Computed values

| Formula | Space group | Case | Functional | Remark | Vacuum work function [eV] |
|---|---|---|---|---|---|
| Rh<sub>6</sub>Fe<sub>2</sub>B | Fm-3m | (111) surface, 4.5 Å thick layer | HSE06 | doubtful | 4.75 |
| Al<sub>4</sub>Ni<sub>5</sub>Sc | P4/mmm | (110) surface, 4.1 Å thick layer | SG4 | - | 4.29 |
| Ga<sub>2</sub>Mg<sub>5</sub>Ba | Immm | (100) surface, 11.2 Å thick layer | HSE06 | - | 3.26 |
| CoSeS | P3m1 | sheet, 1 layer | TM | doubtful | 5.33 |
| ZnCu<sub>3</sub>Ni<sub>4</sub> | I4/mmm | (100) surface, 7.9 Å thick layer | PBEsol | - | 5.02 |
| FeRu<sub>3</sub>Sc<sub>4</sub> | I4/mmm | (100) surface, 11.2 Å thick layer | HSE06 | - | 3.89 |
| Fe2PtPdNi2 | P4/mmm | (110) surface, 11.1 Å film | HISS | - | 4.48 |
| Rh<sub>2</sub>SrB<sub>2</sub> | Fddd | (010) surface, 4.7 Å thick layer | HSE06 | - | 3.78 |
| Ga<sub>2</sub>Pt<sub>2</sub>Rh | P-3m1 | (10-11) surface, 8.8 Å thick layer | LDA | - | 5.37 |
| PdMnYSi<sub>2</sub> | - | (100) film, roughly 8 Å in thickness, outermost Mn sites occupied by Re | SOGGA | - | 4.41 |
| Fe3Sn | Pm-3m | (111) surface, 4.3 Å film | LDA | - | 4.63 |
| Sc2ZrIn | I4/mmm | (100) surface, 8.8 Å film | BEEF-vdW | - | 3.65 |
| Al<sub>5</sub>Cu<sub>2</sub>CoRh<sub>2</sub> | Amm2 | (010) surface, 8.3 Å thick layer | EV93 | - | 4.26 |
| CoNi | Pnma | (100) surface, 8.5 Å film | HSE06 | - | 4.52 |
| Zr<sub>4</sub>Mg<sub>3</sub> | P6<sub>3</sub>/m | (0001) surface, 12.4 Å thick layer | mBEEF | - | 4.01 |
| InCo<sub>2</sub>Nb<sub>2</sub> | P4/mbm | (100) surface, 3.5 Å thick layer | HSE06 | - | 4.16 |
| Bi<sub>6</sub>Y<sub>5</sub>La | C2/m | (010) surface, 20.0 Å thick layer | HSE06 | - | 3.93 |
| NbRu5Al4 | P4/mmm | (110) surface, 4.3 Å film | PBEsol | - | 4.71 |
| HfZrAg | P4/mmm | (110) surface, 9.0 Å film | vdW-DF-cx | - | 3.89 |
| PtCoSr<sub>2</sub>O<sub>6</sub> | - | (100) film, roughly 8 Å in thickness, outermost O sites occupied by Se | HSE06 | - | 5.72 |
| Ga<sub>5</sub>AuTi<sub>6</sub> | Immm | (001) surface, 17.7 Å thick layer | HISS | - | 4.20 |
| YAuAgIn | - | (110) film, about 10 Å thick, with Pd for the outermost Ag | vdW-DF-C09 | - | 3.33 |
| CuAgYLa | - | (110) film, roughly 8 Å in thickness, outermost Ag sites occupied by Cd | HSE06 | - | 3.28 |
| Al<sub>2</sub>CuNiLa | P4/nmm | (100) surface, 10.6 Å thick layer | rMS-RPBEl | - | 3.57 |
| Bi<sub>5</sub>Y<sub>6</sub>Te | C2/m | (010) surface, 19.8 Å thick layer | PBEsol | - | 3.79 |
| ZnTi<sub>2</sub>Ge<sub>3</sub> | Amm2 | (110) surface, 7.7 Å thick layer | LDA | - | 4.35 |
| Nb<sub>2</sub>CuSe<sub>6</sub> | - | sulfur atom occupying a selenium lattice site (site 2 of 3) in a sheet, 1/18 substitution | r2SCAN+rVV10 | doubtful | 5.26 |
| Pd2Au3Sn2 | C2/m | (100) surface, 4.6 Å film | LDA | - | 4.70 |
| RhTiSi | - | (100) film, roughly 12 Å in thickness, outermost Ti sites occupied by Hf | r2SCAN | - | 3.12 |
| In<sub>2</sub>AsSb | P4/nmm | (100) surface, 8.5 Å thick layer | r2SCAN+D3(BJ) | - | 4.54 |
| Zr<sub>4</sub>NO | I4<sub>1</sub>md | (110) surface, 5.4 Å thick layer | PBEsol | - | 3.52 |
| RhTa<sub>5</sub> | Cmmm | (010) surface, 13.6 Å thick layer | r2SCAN | - | 4.77 |